Relaxed structures from a DFT study of the reaction (O)2Zr(C5H5)(NMe2)* + H2O → (O)2Zr(C5H5)(OH)* + HNMe2 (co-reactant's ligand exchange; following O-H* + ZrCp(NMe2)3 → O-Zr(C5H5)(NMe2)2* + HNMe2 and then O-H* + O-Zr(C5H5)(NMe2)2* → (O)2Zr(C5H5)(NMe2)* + HNMe2; the grafted Zr is bonded to two O of the surface) on amorphous SiO2 with 4.1 OH per nm²

They can include metastable forms, forms that only their symmetry keeps from distorting, and reference structures, such as a clean host or a free molecule. Many lattices were held, and may come from another functional. Learned potentials proposed many of the starting structures, and made any amorphous part.

A slab (7 C, 21 H, 1 N, 60 O, 29 Si and 1 Zr atoms), relaxed in r2SCAN+rVV10 with the first 34 atoms held:
119
Lattice="12.0481 0 0 -0.1842 12.0409 0 0 0 27.5" pbc="T T F"
H 6.495 8.504 6
H 1.397 2.37 6.221
H 5.891 4.253 6.189
H 11.44 11.547 6.236
O 0.269 11.59 6.618
O 0.771 2.226 6.933
O 8.161 3.645 7.092
H 10.634 4.226 7.212
Si 6.606 3.958 7.436
Si 6.571 8.685 7.449
Si 0.771 0.764 7.654
O 7.192 10.182 7.744
H 2.94 4.14 7.884
Si 9.444 3.98 8.027
O 5.941 2.668 8.148
O 7.549 7.546 8.092
O 5.076 8.57 8.086
O 2.237 0.405 8.21
O 6.488 5.182 8.481
O 9.145 0.083 8.704
O 11.695 0.874 8.784
O 9.067 5.368 8.81
O 3.884 10.753 8.875
O 9.703 2.679 8.951
Si 7.654 6.183 8.968
Si 7.948 10.878 9
Si 3.326 0.06 9.346
Si 10.2 1.178 9.301
Si 4.285 9.267 9.312
O 8.806 9.659 9.647
O 2.968 8.441 9.835
O 6.863 11.426 10.101
O 5.329 9.28 10.562
O 2.308 11.819 10.685
Si 3.025 4.293 9.316
O 3.032 5.89 9.426
O 4.467 1.165 9.658
Si 5.359 2.515 9.665
O 4.385 3.75 9.992
O 1.813 3.566 10.111
O 7.324 6.414 10.539
Si 2.851 7.008 10.545
O 6.514 2.616 10.803
O 10.337 1.1 10.901
O 1.388 6.752 11.201
Si 9.17 9.494 11.24
O 11.717 3.299 11.474
Si 1.284 3.296 11.617
O 4.124 7.015 11.564
O 10.616 10.055 11.644
O 9.008 3.21 11.712
O 8.992 7.97 11.715
Si 7.077 11.503 11.709
Si 10.424 2.409 11.861
Si 4.953 8.387 11.904
Si 7.594 2.447 11.998
Si 7.656 7.081 11.968
Si 1.991 0.256 12.143
O 7.943 0.871 12.055
O 8.121 10.355 12.116
O 1.912 1.898 12.202
O 0.328 11.752 12.407
O 6.393 7.977 12.493
O 1.711 4.552 12.589
Si 1.16 6.098 12.672
O 5.816 11.343 12.713
O 3.958 9.238 12.844
Si 11.374 10.624 12.959
O 7.959 6.058 13.177
O 11.708 6.066 13.276
O 2.738 11.595 13.28
O 10.678 1.939 13.364
O 7.116 2.807 13.502
O 1.934 7.185 13.615
O 0.086 9.322 13.561
Si 3.34 10.235 13.959
O 10.437 11.397 14.066
H 2.259 2.804 14.403
Si 1.119 8.38 14.399
Si 5.908 11.307 14.366
Si 10.319 0.91 14.561
Si 8.281 6.462 14.734
H 8.014 10.607 14.666
O 8.726 1.045 14.846
Si 11.251 6.352 14.839
O 9.795 7.048 14.794
O 6.183 0.767 14.915
Si 7.33 1.904 14.863
O 2.261 9.429 14.878
O 7.112 10.329 14.869
O 4.543 10.671 14.933
H 7.118 8.394 15.091
O 0.225 7.504 15.449
O 7.207 7.467 15.366
C 2.183 2.982 15.466
H 2.223 5.211 15.607
O 11.206 4.955 15.651
O 8.301 5.114 15.658
O 11.168 1.449 15.806
H 9.219 4.884 15.883
H 7.419 3.759 16.05
C 2.166 4.249 16.1
O 7.178 2.815 16.169
H 2.075 0.92 16.302
C 2.102 1.988 16.468
Zr 11.954 3.206 16.491
H 9.54 3.03 17.105
C 2.055 4.039 17.492
C 2.014 2.637 17.719
C 9.791 3.242 18.159
H 1.999 4.812 18.246
N 11.227 3.348 18.361
H 9.26 4.165 18.433
H 1.925 2.147 18.678
H 9.356 2.401 18.716
C 11.578 3.539 19.745
H 0.609 3.642 19.859
H 11.106 4.446 20.151
H 11.245 2.692 20.362

A slab (7 C, 23 H, 1 N, 61 O, 29 Si and 1 Zr atoms), relaxed in r2SCAN+rVV10 with the first 34 atoms held:
122
Lattice="12.0481 0 0 -0.1842 12.0409 0 0 0 27.5" pbc="T T F"
H 6.495 8.504 6
H 1.397 2.37 6.221
H 5.891 4.253 6.189
H 11.44 11.547 6.236
O 0.269 11.59 6.618
O 0.771 2.226 6.933
O 8.161 3.645 7.092
H 10.634 4.226 7.212
Si 6.606 3.958 7.436
Si 6.571 8.685 7.449
Si 0.771 0.764 7.654
O 7.192 10.182 7.744
H 2.94 4.14 7.884
Si 9.444 3.98 8.027
O 5.941 2.668 8.148
O 7.549 7.546 8.092
O 5.076 8.57 8.086
O 2.237 0.405 8.21
O 6.488 5.182 8.481
O 9.145 0.083 8.704
O 11.695 0.874 8.784
O 9.067 5.368 8.81
O 3.884 10.753 8.875
O 9.703 2.679 8.951
Si 7.654 6.183 8.968
Si 7.948 10.878 9
Si 3.326 0.06 9.346
Si 10.2 1.178 9.301
Si 4.285 9.267 9.312
O 8.806 9.659 9.647
O 2.968 8.441 9.835
O 6.863 11.426 10.101
O 5.329 9.28 10.562
O 2.308 11.819 10.685
Si 3.025 4.284 9.316
O 3.021 5.882 9.43
O 4.467 1.166 9.659
Si 5.361 2.516 9.666
O 4.392 3.756 9.99
O 1.825 3.533 10.108
O 7.337 6.408 10.544
Si 2.839 7.008 10.54
O 6.511 2.621 10.811
O 10.338 1.094 10.899
O 1.366 6.762 11.179
Si 9.153 9.504 11.246
O 11.729 3.283 11.468
Si 1.294 3.279 11.618
O 4.109 7.014 11.565
O 9.02 3.217 11.676
O 8.992 7.979 11.724
O 10.592 10.068 11.658
Si 7.063 11.514 11.711
Si 10.429 2.407 11.85
Si 4.948 8.381 11.901
O 7.949 0.876 12.047
Si 7.613 2.454 11.987
Si 7.662 7.082 11.973
Si 1.984 0.248 12.141
O 8.084 10.347 12.116
O 1.92 1.889 12.223
O 0.318 11.747 12.379
O 6.384 7.96 12.489
O 1.715 4.557 12.56
Si 1.129 6.089 12.639
O 5.787 11.402 12.708
O 3.974 9.233 12.862
Si 11.379 10.622 12.961
O 7.981 6.085 13.199
O 11.667 6.055 13.223
O 2.707 11.566 13.284
O 10.648 1.937 13.354
O 7.185 2.827 13.506
O 1.905 7.156 13.602
O 0.083 9.313 13.556
Si 3.324 10.215 13.971
O 10.486 11.399 14.094
Si 1.085 8.339 14.396
Si 5.868 11.397 14.362
Si 10.343 0.913 14.561
O 8.732 0.947 14.829
H 2.475 4.133 14.782
Si 11.35 6.13 14.85
Si 8.215 6.507 14.764
O 6.166 0.861 14.916
Si 7.402 1.913 14.857
H 7.456 8.768 14.889
O 2.253 9.377 14.878
O 7.132 10.497 14.865
O 4.522 10.716 14.928
H 7.969 10.986 14.872
H 2.37 1.468 15.061
O 9.793 6.473 15.055
O 7.518 7.862 15.239
O 0.161 7.45 15.411
O 11.719 4.726 15.519
C 2.426 3.599 15.72
O 7.486 5.4 15.74
O 11.17 1.476 15.804
C 2.363 2.192 15.865
H 7.474 3.807 16.014
O 7.453 2.833 16.162
H 6.716 5.775 16.178
Zr 0.129 3.087 16.641
C 2.387 4.176 17.01
C 2.28 1.899 17.243
H 9.714 3.379 17.237
H 2.377 5.236 17.226
H 9.736 5.126 17.492
H 2.18 0.916 17.68
C 2.287 3.125 17.952
C 9.999 4.167 17.961
H 10.899 0.993 18.172
N 11.41 4.089 18.318
O 11.69 1.47 18.449
H 11.74 6.179 18.427
H 9.336 4.01 18.826
H 11.409 2.28 18.936
H 2.212 3.232 19.025
C 11.843 5.265 19.037
H 0.843 5.172 19.33
H 11.252 5.417 19.952

A slab (7 C, 23 H, 1 N, 61 O, 29 Si and 1 Zr atoms), relaxed in r2SCAN+rVV10 with the first 34 atoms held:
122
Lattice="12.0481 0 0 -0.1842 12.0409 0 0 0 27.5" pbc="T T F"
H 6.495 8.504 6
H 1.397 2.37 6.221
H 5.891 4.253 6.189
H 11.44 11.547 6.236
O 0.269 11.59 6.618
O 0.771 2.226 6.933
O 8.161 3.645 7.092
H 10.634 4.226 7.212
Si 6.606 3.958 7.436
Si 6.571 8.685 7.449
Si 0.771 0.764 7.654
O 7.192 10.182 7.744
H 2.94 4.14 7.884
Si 9.444 3.98 8.027
O 5.941 2.668 8.148
O 7.549 7.546 8.092
O 5.076 8.57 8.086
O 2.237 0.405 8.21
O 6.488 5.182 8.481
O 9.145 0.083 8.704
O 11.695 0.874 8.784
O 9.067 5.368 8.81
O 3.884 10.753 8.875
O 9.703 2.679 8.951
Si 7.654 6.183 8.968
Si 7.948 10.878 9
Si 3.326 0.06 9.346
Si 10.2 1.178 9.301
Si 4.285 9.267 9.312
O 8.806 9.659 9.647
O 2.968 8.441 9.835
O 6.863 11.426 10.101
O 5.329 9.28 10.562
O 2.308 11.819 10.685
Si 3.023 4.287 9.316
O 3.016 5.884 9.429
O 4.465 1.168 9.658
Si 5.36 2.518 9.666
O 4.391 3.759 9.988
O 1.824 3.538 10.111
O 7.339 6.406 10.545
Si 2.84 7.008 10.543
O 6.508 2.625 10.813
O 10.342 1.097 10.897
O 1.375 6.752 11.198
Si 9.156 9.504 11.246
O 11.73 3.289 11.471
Si 1.295 3.279 11.62
O 4.114 7.014 11.563
O 9.019 3.222 11.668
O 8.994 7.978 11.724
O 10.597 10.066 11.657
Si 7.067 11.516 11.711
Si 10.427 2.412 11.847
Si 4.95 8.382 11.9
O 7.952 0.879 12.037
Si 7.614 2.457 11.986
Si 7.663 7.083 11.973
Si 1.99 0.249 12.142
O 8.089 10.349 12.115
O 1.92 1.888 12.221
O 0.326 11.742 12.383
O 6.387 7.964 12.485
O 1.728 4.545 12.574
Si 1.15 6.078 12.66
O 5.795 11.402 12.713
O 3.975 9.231 12.862
Si 11.383 10.62 12.961
O 7.974 6.089 13.207
O 10.639 1.936 13.348
O 11.692 6.029 13.259
O 2.718 11.568 13.282
O 7.193 2.826 13.507
O 1.919 7.157 13.616
O 0.087 9.306 13.551
Si 3.333 10.22 13.969
O 10.495 11.399 14.095
Si 1.097 8.347 14.395
Si 5.875 11.398 14.367
Si 10.341 0.914 14.558
H 2.392 3.338 14.613
O 8.728 0.931 14.815
Si 8.211 6.534 14.765
O 6.168 0.862 14.921
Si 7.409 1.91 14.86
Si 11.337 6.16 14.869
H 7.417 8.772 14.919
O 2.257 9.39 14.879
O 7.138 10.497 14.872
O 4.531 10.712 14.931
H 7.972 10.991 14.888
O 9.797 6.597 15.02
O 7.447 7.853 15.242
O 0.182 7.462 15.425
H 1.845 0.854 15.476
C 2.308 3.026 15.644
O 11.62 4.776 15.62
O 11.164 1.496 15.788
O 7.569 5.4 15.769
H 7.545 3.794 16.023
C 2.02 1.719 16.099
O 7.463 2.825 16.166
H 6.798 5.743 16.232
Zr -0.025 3.104 16.747
H 2.609 4.929 16.749
C 2.419 3.864 16.774
C 1.964 1.742 17.511
H 10.229 6.021 17.535
H 0.628 6.568 17.676
C 2.207 3.071 17.93
H 1.74 0.904 18.156
H 10.561 1.583 18.19
O 10.974 2.441 18.326
H 9.658 4.516 18.295
C 10.34 5.361 18.396
N 11.729 4.865 18.456
C 0.611 5.992 18.603
H 1.617 5.628 18.81
H 2.232 3.411 18.957
H 11.788 4.262 19.273
H 10.086 5.926 19.301
H 0.303 6.658 19.418

A slab (7 C, 23 H, 1 N, 61 O, 29 Si and 1 Zr atoms), relaxed in r2SCAN+rVV10 with the first 34 atoms held:
122
Lattice="12.0481 0 0 -0.1842 12.0409 0 0 0 27.5" pbc="T T F"
H 6.495 8.504 6
H 1.397 2.37 6.221
H 5.891 4.253 6.189
H 11.44 11.547 6.236
O 0.269 11.59 6.618
O 0.771 2.226 6.933
O 8.161 3.645 7.092
H 10.634 4.226 7.212
Si 6.606 3.958 7.436
Si 6.571 8.685 7.449
Si 0.771 0.764 7.654
O 7.192 10.182 7.744
H 2.94 4.14 7.884
Si 9.444 3.98 8.027
O 5.941 2.668 8.148
O 7.549 7.546 8.092
O 5.076 8.57 8.086
O 2.237 0.405 8.21
O 6.488 5.182 8.481
O 9.145 0.083 8.704
O 11.695 0.874 8.784
O 9.067 5.368 8.81
O 3.884 10.753 8.875
O 9.703 2.679 8.951
Si 7.654 6.183 8.968
Si 7.948 10.878 9
Si 3.326 0.06 9.346
Si 10.2 1.178 9.301
Si 4.285 9.267 9.312
O 8.806 9.659 9.647
O 2.968 8.441 9.835
O 6.863 11.426 10.101
O 5.329 9.28 10.562
O 2.308 11.819 10.685
Si 3.029 4.286 9.319
O 3.03 5.883 9.449
O 4.466 1.165 9.658
Si 5.362 2.512 9.662
O 4.394 3.751 9.993
O 1.826 3.538 10.108
O 7.321 6.41 10.535
Si 2.851 7.013 10.555
O 6.525 2.608 10.79
O 10.351 1.099 10.899
O 1.388 6.765 11.216
Si 9.156 9.5 11.241
O 11.741 3.287 11.482
Si 1.307 3.279 11.621
O 4.118 7.025 11.586
O 10.598 10.068 11.64
O 9.03 3.218 11.666
O 9.018 7.965 11.671
Si 7.071 11.516 11.715
Si 10.437 2.41 11.854
Si 4.981 8.384 11.911
O 7.969 0.875 12.044
Si 7.624 2.453 11.968
Si 7.698 7.071 11.957
Si 1.971 0.244 12.136
O 8.08 10.334 12.115
O 1.93 1.885 12.215
O 0.298 11.768 12.387
O 6.415 7.942 12.496
O 1.75 4.542 12.574
Si 1.15 6.065 12.663
O 5.802 11.426 12.728
O 4.015 9.228 12.894
Si 11.358 10.631 12.952
O 8.062 6.038 13.134
O 11.688 6.018 13.241
O 2.689 11.547 13.273
O 10.648 1.947 13.363
O 7.162 2.845 13.466
O 0.101 9.339 13.545
O 1.912 7.136 13.651
Si 3.325 10.221 13.972
O 10.418 11.395 14.053
Si 1.06 8.345 14.4
Si 5.863 11.435 14.386
H 2.687 2.378 14.544
H 3.999 6.712 14.469
Si 10.327 0.906 14.559
Si 8.364 6.497 14.684
O 8.386 8.101 14.822
H 7.634 8.709 14.76
O 6.176 0.903 14.932
O 8.732 1.045 14.873
Si 7.388 1.988 14.851
Si 11.426 6.045 14.883
O 2.263 9.358 14.881
O 7.067 10.481 14.922
O 4.5 10.762 14.939
H 7.956 10.858 14.892
O 9.837 6.017 15.137
O 4.69 6.776 15.144
O 0.092 7.473 15.389
O 0.015 4.739 15.548
H 6.356 5.983 15.478
C 2.557 2.41 15.617
O 7.285 5.725 15.639
H 4.459 7.56 15.654
O 11.239 1.382 15.776
H 7.313 3.963 15.931
H 1.961 0.318 16.116
O 7.386 2.999 16.092
H 2.996 4.542 16.101
C 2.188 1.322 16.448
C 2.728 3.55 16.439
Zr 0.269 2.958 16.498
H 9.936 3.548 16.849
C 2.105 1.795 17.775
C 2.441 3.176 17.769
C 10.089 3.554 17.943
H 9.386 2.81 18.339
N 11.469 3.25 18.296
H 9.788 4.555 18.28
H 1.824 1.21 18.64
H 2.465 3.83 18.629
C 11.689 3.239 19.718
H 0.677 2.984 19.946
H 11.039 2.504 20.215
H 11.471 4.221 20.164
